First-principles data

According to r2SCAN+rVV10, the (100) facet of Hf₂Co₂In in P4/mbm (film 10.6 angstroms in thickness) has an electron work function of 3.7 eV. At the OFR2 level, the (110) surface of Ti4Al5 in I4/mmm (18.3 Å film) shows an electron work function of 4.3 eV. According to r2SCAN, the (001) facet of Fe₂Ge in I4/mmm (film 11.6 angstroms in thickness) has an electron work function of 3.7 eV. According to SCAN+rVV10, the (100) facet of TaWAu in P4/nmm (film 4.9 angstroms in thickness) has an electron work function of 4.3 eV. At the GAM level, the (100) facet of Y₂Co₂Ga in Cmmm (film 7.4 angstroms in thickness) (remark: doubtful) shows an electron work function of 3.4 eV. According to PBEsol, the (112̄0) facet of Sc₂TeSe in P6₃/mmc (film 3.9 angstroms in thickness) has an electron work function of 3.9 eV. According to r2SCAN+rVV10, the (100) facet of Ti₆CoCu in I4/mmm (film 8.4 angstroms in thickness) has an electron work function of 4.1 eV. At the PBEsol level, the (101̄0) facet of Y₃PdAl₃Si₂ in P6̄2m (film 11.8 angstroms in thickness) shows an electron work function of 3.0 eV. At the LDA level, the (110) surface of RuIr5 in P4/mmm (7.6 Å film) shows an electron work function of 5.5 eV. According to HSE06, a (101̄0)-oriented film of Sc₃Ga (around 11 angstroms thick, outermost scandium swapped out for iron) has an electron work function of 4.0 eV. According to PBEsol, the (110) facet of Sc₂FeAg in P4/mmm (film 6.6 angstroms in thickness) (remark: doubtful) has an electron work function of 3.9 eV. According to HISS, the (100) facet of Hf₅C₄N in C2/m (film 9.4 angstroms in thickness) has an electron work function of 4.2 eV.